monoclinic YHSe$_{2}$ (space group P2$_{1}$/m), freestanding sheet, 2 monolayers by HSE06+D3 → calculated direct band gap 3.031 eV
Sr3TaTi2O9 (space group P-3m1), neutral Ta-on-Ti antisite, 45-atom cell by r2SCAN+SOC → density of states within about 0.4 eV of the Fermi energy 0.208 states/eV per atom
monoclinic Zn$_{6}$Au$_{2}$Pd (space group C2/m), (100)-oriented surface, film thickness 8.3 Å by LDA (remark: doubtful) → density of states within about 0.2 eV of the Fermi energy 0.366 states/eV per atom
monoclinic AcHO$_{2}$ (space group P2$_{1}$/m), (100)-oriented surface, film thickness 8.7 Å by HSE06 → ionization potential 5.28 eV
monoclinic ZrHf$_{3}$SeTe$_{7}$ (space group Cm), freestanding sheet, 1-layer-thick film by r2SCAN+rVV10 (remark: doubtful: it includes the strain energy of another functional's geometry) → E$_{form}$ -0.97 eV atom⁻¹
orthorhombic Nb$_{2}$Ta$_{3}$Ge (space group Cmmm) by rev-vdW-DF2 → density of states within about 0.4 eV of the Fermi energy 0.787 states/eV per atom
Zr2TaSe6 (space group C2/m) by HSE06+D3(BJ) → calculated VBM–CBM gap 0.00 eV
orthorhombic Ni$_{2}$KTe$_{2}$ (space group Fmmm) by MS1 → density of states within about 0.4 eV of the Fermi energy 0.973 states/eV per atom
hexagonal Ga$_{2}$Ni$_{4}$YLa (space group P-6m2), Ni-site Co (CoNi) (next to 3 Ga, 1 La, 3 Ni and 3 Y), 1 of 16 replaced by r2SCAN+rVV10 → density of states within about 0.4 eV of the Fermi energy 0.622 states/eV per atom
orthorhombic CuAg$_{5}$Au$_{6}$ (space group Immm), neutral Au self-interstitial (Au$_{i}$), 36-atom host supercell, chemical potentials taken from the elemental phases by MACE-MPA-0 (machine-learned potential) → defect formation energy 1.96 eV
monoclinic Zn$_{2}$CaRb$_{2}$S$_{4}$ (space group C2/m), (010)-oriented surface, film thickness 7.9 Å by r2SCAN → E$_{surf}$ 0.61 J m-2
monoclinic La$_{2}$Mg$_{2}$N$_{2}$SO (space group Pm) by PBEsol → hole effective mass m$_{h}$* harmonically averaged over directions 1.474 m_e
PbBi3Fe3TiO12 (space group P1), neutral O vacancy (site 11 of 12), 40-atom cell by PBEsol (remark: not the ground state) → M$_{tot}$ per cell 28 μB, maximum spin magnetic moment on a single atom 3.599 μB
monoclinic SnSe$_{5}$ (space group C2/m), freestanding sheet, 2 monolayers by LDA → electron affinity χ 5.50 eV
cubic Zn$_{2}$TiMg (space group Fm-3m), (110)-oriented surface, film thickness 8.9 Å by mBEEF (remark: doubtful) → density of states within about 0.2 eV of the Fermi energy 0.724 states/eV per atom
tetragonal CrTa$_{2}$B$_{2}$ (space group P4/mbm), B-site Ga (GaB), 1 of 12 replaced by PBEsol → density of states within about 0.4 eV of the Fermi energy 0.313 states/eV per atom